First-principles data

Compound & Space group & Case & Theory & Remark & Highest optical phonon frequency at Γ [cm^-1] \\
\hline
GeSeSn$_2$Te$_2$ & No. 156 & - & PET-MAD-S 1.6 (machine-learned potential) & without LO-TO splitting & 171 \\
Mo$_2$Ti & No. 194 & - & PET-OMat-S (machine-learned potential) & without LO-TO splitting & 341 \\
MgIrLi2 & I4/mmm & - & LDA & without LO-TO splitting & 469 \\
B$_2$Ir$_3$U & No. 191 & +0.5% uniaxial strain along [0001] & PBEsol & without LO-TO splitting & 664 \\
Ag$_3$Ni$_5$Sn$_4$Zr$_4$ & No. 215 & - & PET-OMat-S (machine-learned potential) & without LO-TO splitting & 210 \\
Cu$_2$LaS$_4$Y & No. 119 & - & PBEsol & without LO-TO splitting & 315 \\
Mg4La4Li3CdIn4 & P-43m & - & PET-OMat-S (machine-learned potential) & without LO-TO splitting & 261 \\
NiSi$_2$Zr$_2$ & No. 71 & - & PET-OMat-S (machine-learned potential) & without LO-TO splitting & 384 \\